{"formula": "Cu2O(100) with 5.6 bridging OH/nm² (model of native copper oxide)", "case": "reaction O-H* + MoCl5 → O-MoCl4* + HCl at a full inhibitor layer of ethanol (bound by EtOH + OH* → C2H5O* + H2O; 5.6 per nm²), less one molecule per cell,, 1.43 nm² surface unit cell, gas-phase pressure of 10 Pa", "xc": "transition-state theory on HSE06-D3(BJ)//r²SCAN+rVV10", "remark": "not checked against measurements; an unconfirmed saddle; its electronic state is in doubt; the separated products may be too high; with estimated vibrations", "log10(net TOF / s⁻¹) at 250 °C, without competing reactions": 3.2, "log10(net TOF / s⁻¹) at 400 °C, without competing reactions": 4.0, "log10(net TOF / s⁻¹) at 550 °C, without competing reactions": 3.8}